Calculated properties

When Be2YNbSi2 (P-3m1) ((0001)-plane biaxial strain: +1%) is calculated with DFT (PBEsol), the strain normal to the (0001) plane is -0.689 %.
We ran SevenNet-0 (machine-learned potential) on ordered In0.25Ga0.75Te (P3m1) (remark: doubtful: it includes the strain energy of another functional's geometry) and found that its formation energy is -0.3 eV/atom.